Al-terminated V2AlC(0001) with a Ga(010) overlayer was studied in r²SCAN+rVV10, where its work of separation W_sep equals 2.03 J m⁻², its adhesion work (no more than twice the surface energy of the metal) equals 2.03 J m⁻² and its interfacial distance equals 2.30 angstrom.
a hexagonal Pd2Ge(10-10)/hexagonal CdS(11-20) stack was studied in r²SCAN+rVV10 (remark: this method failed a lab check: work of separation), where its work of separation W_sep equals 1.09 J m⁻².
Within r²SCAN+rVV10, a cubic ScPt(110)/cubic MgAu(110) stack is found to have a work of separation W_sep of 2.53 J m⁻², a shortest distance across the interface of 2.86 angstrom and a junction contact potential of -0.44 eV.
Within r²SCAN+rVV10, P6/mmm LaCu2(10-10) on Pn-3m Ag2O(110) (remark: this method failed a lab check: work of separation) is found to have a work of separation W_sep of 4.80 J m⁻².
Within r²SCAN+rVV10, I-4 Ti3Ge(101) on P42/mnm TaO2(100) is found to have a work of separation W_sep of 2.74 J m⁻², a shortest distance across the interface of 1.91 angstrom and a junction contact potential of -0.84 eV.
a cubic BAs(110)/trigonal Pr2O2Se(01-11) stack was studied in r²SCAN+rVV10, where its work of separation W_sep equals 0.55 J m⁻², its shortest distance across the interface equals 1.42 angstrom and its interface dipole equals 0.74 eV.
a hexagonal Ti2AlC(0001)/orthorhombic Si2N2O(110) stack was studied in r²SCAN+rVV10 (remark: this method failed a lab check: work of separation), where its work of separation W_sep equals 3.10 J m⁻².
Within r²SCAN+rVV10, a tetragonal MoB(001)/fcc Ni(100) stack is found to have a work of separation W_sep of 5.19 J m⁻², a shortest distance across the interface of 1.99 angstrom and a junction contact potential of -0.38 eV.
a rhombohedral NiTiO3(0001)/trigonal SrMg2As2(0001) stack was studied in r²SCAN+rVV10, where its work of separation W_sep equals 1.60 J m⁻², its shortest distance across the interface equals 1.99 angstrom and its interface dipole equals -0.31 eV.
Fdd2 Sr3As4(110) on P4/nmm AcOCl(001) was studied in r²SCAN+rVV10, where its work of separation W_sep equals 0.46 J m⁻², its shortest distance across the interface equals 2.89 angstrom and its interface dipole equals -0.34 eV.
F-43m BN(111)B on R-3m Ca2AsI(0001) was studied in r²SCAN+rVV10, where its work of separation W_sep equals 0.37 J m⁻², its shortest distance across the interface equals 2.35 angstrom and its interface dipole equals 1.20 eV.
an orthorhombic WP2(010)/tetragonal TiGa3(112) stack was studied in r²SCAN+rVV10, where its work of separation W_sep equals 1.93 J m⁻², its shortest distance across the interface equals 2.37 angstrom and its junction contact potential equals 0.76 eV.